HSE06 (partly with r2SCAN force constants) + T-matrix and Boltzmann transport predicts that a H interstitial defect (H_i) in InP (charge state -1, free-carrier scattering neglected) (remark: the same calculation in r2SCAN missed its lab check on dopants that give free carriers; the defect's scattering is probably a little low; rough, as an atom is too loosely held to be harmonic; rough, as it relaxed to another structure than r2SCAN's; that move may be an artifact of one k-point) has a threshold defect concentration (10% decrease in lattice thermal conductivity κ_lat, 300 K) of 1.6e+18 cm^-3 and a threshold defect concentration (50% decrease in lattice thermal conductivity κ_lat, 300 K) of 2.8e+19 cm^-3. rev-vdW-DF2 predicts that NiF/δ-Ni2Si(100) (Ni-terminated, axes b < a < c) has a closest Ni(ads)–Si(surf) contact of 2.25 Å, a shortest bond from adsorbate Ni to surface Ni of 2.41 Å, a closest F(ads)–Ni(surf) contact of 2.02 Å and a Ni-F bond length of the adsorbed species of 1.91 Å.